Simulation summary

K2PtAs2 (space group Cmcm), constrained to the K2PtP2 lattice
functional: DFT-HSE06
lowest zone-centre optic mode frequency (negative when imaginary): 30.81 cm^-1

MgCdSeS (space group Pmm2), -2.25% biaxial strain parallel to (001)
functional: PET-OMAD-S (machine-learned potential)
lowest zone-centre optic mode frequency (negative when imaginary): 20.23 cm^-1

CaCdAsH (space group P63mc), +0.5% uniaxial strain parallel to [11-20]
functional: r2SCAN+D3(BJ)
lowest zone-centre optic mode frequency (negative when imaginary): 61.83 cm^-1
mean high-frequency relative permittivity: 8.182
directionally averaged long-wavelength refractive index: 2.860

Zr2VFe3 (space group R-3m)
functional: MACE-MPA-0 (machine-learned potential)
lowest zone-centre optic mode frequency (negative when imaginary): 133.6 cm^-1

Cd3IrAu2 (space group P4/mmm)
functional: MACE-MPA-0 (machine-learned potential)
remark: doubtful: it relaxed to a cell whose proportions differ from the given one's by over 8%
lowest zone-centre optic mode frequency (negative when imaginary): 41.32 cm^-1

NiCuPb2 (space group P-3m1), constrained to the NiCuSb2 lattice
functional: DFT-r2SCAN
lowest zone-centre optic mode frequency (negative when imaginary): 101.4 cm^-1

SnSi6C (space group P3m1), at a pressure of 10 GPa
functional: PET-MAD-S 1.6 (machine-learned potential)
lowest zone-centre optic mode frequency (negative when imaginary): 53.56 cm^-1

Cd6ZnS7 (space group R3m)
functional: Stillinger-Weber (force field)
lowest zone-centre optic mode frequency (negative when imaginary): 37.93 cm^-1

MgCd2ZnSO3 (space group Pm), +1.6% uniaxial strain parallel to [010]
functional: SevenNet-0 (machine-learned potential)
lowest zone-centre optic mode frequency (negative when imaginary): 61.68 cm^-1

Co2SbAsS2 (space group P21), +3% uniaxial strain parallel to [001]
functional: PET-OMat-S+D3(BJ) (machine-learned potential)
lowest zone-centre optic mode frequency (negative when imaginary): 117.0 cm^-1

CsK2Br3 (space group Immm)
functional: SevenNet-l3i5 (machine-learned potential)
lowest zone-centre optic mode frequency (negative when imaginary): 30.79 cm^-1

BaSr3O4 (space group Pm-3m)
functional: DFT-r2SCAN
lowest zone-centre optic mode frequency (negative when imaginary): 86.61 cm^-1